First-principles data

PET-OMat-S (machine-learned potential) run on orthorhombic In₂Au₄BiSb (Pmm2, #25) finished: enthalpy of mixing ΔH_mix from the Pmma end members InAu₂Bi and InAu₂Sb = -2.688 meV per atom